Calculated properties

Si dangling bond (backed by one Ge, one O and one Si) with P in place of the Si near the interface of HfO2/SiO2 on Si0.5Ge0.5(001) strained to Si, interface 1 (upper (001) face of Si0.5Ge0.5 under SiO2), 0.6 Å into Si0.5Ge0.5
functional: HISS
remark: one site in one model; shallow levels aren't counted
stable charge across the gap of Si0.5Ge0.5: 0.00 e

vacant O site near the interface of SiO2 on the (001) surface of Si0.5Ge0.5 strained to Si, 0.1 Å from interface 2 on the Si0.5Ge0.5 side, site with 2 Si neighbors
functional: TASK
remark: one site in one model; shallow levels aren't counted
stable charge across the gap of Si0.5Ge0.5: 0.00 e